{"compound": "Be2 Mg1 Te3", "space_group": "Cc", "method": "DFT-r2SCAN", "refractive indices for light polarised (at θ = 37° from z and φ = 180° from x)": 2.501, "refractive indices for light polarised (along b)": 2.507, "refractive indices for light polarised (at θ = 53° from z and φ = 0° from x)": 2.511}
{"compound": "As1 Ir1 Sb1", "space_group": "P21/c", "system": "holes", "method": "HSE06 + spin-orbit coupling", "Seebeck coefficient at 900 K (doping 1e+18 per cm³) [μV/K]": 685, "Seebeck coefficient at 900 K (doping 1e+19 per cm³) [μV/K]": 498, "Seebeck coefficient at 900 K (doping 1e+20 per cm³) [μV/K]": 304, "Seebeck coefficient at 900 K (doping 1e+21 per cm³) [μV/K]": 134}
{"compound": "Lu3 Ni6 Si2", "space_group": "Im-3m", "method": "DFT-r2SCAN", "rms displacement along one axis at 298 K (Lu) [Å]": 0.069, "rms displacement along one axis at 298 K (Ni) [Å]": 0.074, "rms displacement along one axis at 298 K (Si) [Å]": 0.072}
{"compound": "Cr1 F6 In2", "space_group": "P-1", "system": "300 K", "method": "r2SCAN+U", "cubic forces at classical thermal displacements percent of harmonic": 22, "four phonon percent of heat carrying phonons scattering": 20, "tunnelling percent of conductivity": 21}
{"compound": "F1 Ge1 O3 P1", "space_group": "P21/c", "method": "r2SCAN+rVV10", "highest phonon frequency [cm-1]": 1216, "highest longitudinal phonon frequency at gamma [cm-1]": 1216, "mean phonon frequency [cm-1]": 451, "Debye temperature of the mean phonon frequency [K]": 865, "widest phonon gap [cm-1]": 256, "zero point energy [meV/atom]": 83.9}
{"compound": "Gd1 Rb1 Se2", "space_group": "R-3m", "method": "r2SCAN+rVV10", "rms displacement along one axis at 0 K (Rb) [Å]": 0.051, "rms displacement along one axis at 0 K (Gd) [Å]": 0.036, "rms displacement along one axis at 0 K (Se) [Å]": 0.043}
{"compound": "CaAgBi", "space_group": "P63mc", "method": "HSE06 + spin-orbit coupling", "undoped carriers of each sign (300 K) [per cm³]": 5.3e+19, "undoped carriers of each sign (600 K) [per cm³]": 6.8e+19, "undoped carriers of each sign (900 K) [per cm³]": 9.2e+19}
{"compound": "Er1 Te2 Tl1", "space_group": "R-3m", "method": "r2SCAN+rVV10 and r2SCAN", "electron Frohlich coupling": 1.50, "electron polaron binding [meV]": 24, "electron polaron mass [m_e]": 0.70, "hole Frohlich coupling": 0.846, "hole polaron binding [meV]": 13, "hole polaron mass [m_e]": 0.24}
{"compound": "Ba4SrF10", "space_group": "I4/m", "system": "at 300 K", "method": "DFT-r2SCAN", "median free path (heat carriers) [nm]": 46, "median speed (heat carriers) [km/s]": 2.3, "median lifetime (heat carriers) [ps]": 18}
{"compound": "Bi1 In1 La2 O7", "space_group": "Imma", "system": "300 K", "method": "DFT-r2SCAN", "lattice thermal conductivity (a) [W/(m K)]": 4.5, "lattice thermal conductivity (b) [W/(m K)]": 5.3, "lattice thermal conductivity (c) [W/(m K)]": 4.7}
{"compound": "N2 S2 Se1 Y4", "space_group": "C2/m", "method": "r2SCAN + spin-orbit coupling", "undoped carriers of each sign (900 K) [per cm³]": 3.2e+15}
{"compound": "ordered Hf0.5Zr0.5RhSb", "space_group": "R3m", "method": "DFT-r2SCAN", "remark": "signs depend on the cell's orientation", "electrons' part of the Pockels coefficient (r33) [pm/V]": 1.13, "electrons' part of the Pockels coefficient (r22) [pm/V]": -0.78, "electrons' part of the Pockels coefficient (r13) [pm/V]": -0.55, "electrons' part of the Pockels coefficient (r51) [pm/V]": -0.55}